Computed values

With r2SCAN+rVV10, we obtain for the (11-20) surface of B2AsP [R3m] a surface energy of 2.0 J/m².
With r2SCAN+rVV10, we obtain for Be3Al2GeSe4 [C2] a bulk modulus of 71 GPa.
With Boltzmann equation in the hybrid HSE06, we obtain for LiCuO2 [C2/m, #12] (temperature: 300) a mean width of the phonons, as a share of their frequency, in HSE06 at 300 K of 9.0 %.
With DFT-r2SCAN, we obtain for CaMgB4 [P6/mmm, #191] a volume of 11 Å³ per atom.
With DFT-r2SCAN, we obtain for a (112)-oriented surface of Mg2ZnAs2 [I41/acd, #142] a surface energy of 0.4 J/m².
Calculations on Mn4FeAl5Si5 [I4mm, #107] with DFT-r2SCAN yield a volume of 12 Å³ per atom.
With DFT-r2SCAN, we obtain for GeN [Cmc21, #36] a net moment of 0.0 μB per atom.
With DFT-r2SCAN, we obtain for Rb2Ba2Mg7Ga4F24 [P-3m1, #164] an energy of formation of -3.3 eV per atom.